r2SCAN+rVV10 predicts that Hf6AlP2 (I4/mcm) has a density ρ of 11.74 g/cc, an energy of cohesion of 6.55 eV/atom and a density of states at the Fermi level of 0.198 per eV per atom.
r2SCAN+rVV10 gives monoclinic In2SnO4 (P2_1/c, monoclinic) a density ρ of 6.56 g/cc, an energy above the convex hull of competing phases of 43 meV per atom and an energy of cohesion of 4.62 eV/atom.
r2SCAN gives Ni2Pd2Au (P4/mmm) a density ρ of 12.72 g/cc, an energy above the convex hull of competing phases of 44 meV per atom, an energy of cohesion of 4.19 eV/atom and a density of states at the Fermi level of 0.70 per eV per atom.
r2SCAN+rVV10 predicts that hexagonal Nb3SbS6 (P6_322, hexagonal) has a density ρ of 4.91 g/cc, an energy above the convex hull of competing phases of 13 meV per atom and an energy of cohesion of 5.27 eV/atom.
r2SCAN predicts that orthorhombic Gd2IrO5 (Pnma, orthorhombic) has a density ρ of 8.66 g/cc, an energy above the convex hull of competing phases of 177 meV per atom and an energy of cohesion of 6.20 eV/atom.
r2SCAN+rVV10 predicts that Pb2HfO4 (Pbam) has a density ρ of 8.89 g/cc, an energy above the convex hull of competing phases of 30 meV per atom and an energy of cohesion of 5.82 eV/atom.
r2SCAN predicts that Nb8Si (P-62m) has a density ρ of 8.03 g/cc, an energy above the convex hull of competing phases of 298 meV per atom, an energy of cohesion of 6.16 eV/atom and a density of states at the Fermi level of 0.79 per eV per atom.
r2SCAN+rVV10 gives spinel MgSc2Se4 a density ρ of 4.14 g/cc, an energy above the convex hull of competing phases of 1 meV per atom and an energy of cohesion of 4.84 eV/atom.
r2SCAN gives cubic AgNbF6 (Fm-3m, cubic) a density ρ of 3.19 g/cc and an energy of cohesion of 4.67 eV/atom.
r2SCAN+U gives orthorhombic Sr3VO5 (Pnma, orthorhombic) a density ρ of 4.73 g/cc and an energy above the convex hull of competing phases of 92 meV per atom.
r2SCAN+rVV10 predicts that triclinic MgAuScSiS4 (P-1, triclinic) has a density ρ of 4.32 g/cc, an energy above the convex hull of competing phases of 111 meV per atom, an energy of cohesion of 4.61 eV/atom and a density of states at the Fermi level of 0.11 per eV per atom.
r2SCAN gives SrRu2S5 (Cmc21) a density ρ of 5.20 g/cc, an energy above the convex hull of competing phases of 81 meV per atom and an energy of cohesion of 4.71 eV/atom.
r2SCAN predicts that orthorhombic Cs2AuBi (Cmcm, orthorhombic) has a density ρ of 6.25 g/cc, an energy above the convex hull of competing phases of -41 meV per atom and an energy of cohesion of 2.31 eV/atom.
r2SCAN+rVV10 predicts that cubic NiAlSb (F-43m, cubic) has a density ρ of 6.72 g/cc, an energy above the convex hull of competing phases of 86 meV per atom, an energy of cohesion of 4.18 eV/atom and a density of states at the Fermi level of 0.25 per eV per atom.
r2SCAN predicts that orthorhombic Co2Ni4Ge3 (Pnma, orthorhombic) has a density ρ of 9.10 g/cc, an energy above the convex hull of competing phases of 31 meV per atom, an energy of cohesion of 4.59 eV/atom and a density of states at the Fermi level of 0.44 per eV per atom.
r2SCAN predicts that monoclinic SrP2Se6 (C2/m, monoclinic) has a density ρ of 3.82 g/cc, an energy above the convex hull of competing phases of 117 meV per atom and an energy of cohesion of 3.18 eV/atom.
r2SCAN predicts that orthorhombic BaHfTe2 (Cmcm, orthorhombic) has a density ρ of 6.60 g/cc, an energy above the convex hull of competing phases of 39 meV per atom, an energy of cohesion of 4.66 eV/atom and a density of states at the Fermi level of 0.31 per eV per atom.
r2SCAN+rVV10 predicts that Pd2HgPb (Fm-3m) has a density ρ of 13.97 g/cc, an energy above the convex hull of competing phases of 51 meV per atom, an energy of cohesion of 3.41 eV/atom and a density of states at the Fermi level of 0.30 per eV per atom.
r2SCAN+U gives La2VO5 (Pnma) a density ρ of 5.52 g/cc and an energy above the convex hull of competing phases of 7 meV per atom.
r2SCAN+rVV10 gives monoclinic Sc3InSe6 (P2, monoclinic) a density ρ of 4.93 g/cc, an energy above the convex hull of competing phases of 13 meV per atom and an energy of cohesion of 4.79 eV/atom.
r2SCAN predicts that orthorhombic Ti2AuGa (Cmcm, orthorhombic) has a density ρ of 9.21 g/cc, an energy above the convex hull of competing phases of -12 meV per atom, an energy of cohesion of 4.42 eV/atom and a density of states at the Fermi level of 0.42 per eV per atom.
r2SCAN+rVV10 predicts that orthorhombic Ga2S3 (Cmc2_1, orthorhombic) has a density ρ of 3.63 g/cc and an energy of cohesion of 3.86 eV/atom. In experiments on Ga2S3 (Cc), the cohesive energy is 3.92 eV per atom (heats of formation). In experiments on Ga2S3 (hexagonal), the density is 3.7 g/cm³.
r2SCAN+rVV10 gives 2H-WSe2 (P63/mmc) a density ρ of 9.15 g/cc, an energy above the convex hull of competing phases of -614 meV per atom and an energy of cohesion of 5.21 eV/atom. Experimentally, it has a density of 9 g/cm³ (hexagonal) and a cohesive energy of 5.13 eV per atom (heats of formation).
r2SCAN+rVV10 predicts that TcCCl7 (Amm2) has a density ρ of 2.32 g/cc, an energy above the convex hull of competing phases of 288 meV per atom, an energy of cohesion of 3.04 eV/atom and a density of states at the Fermi level of 0.51 per eV per atom.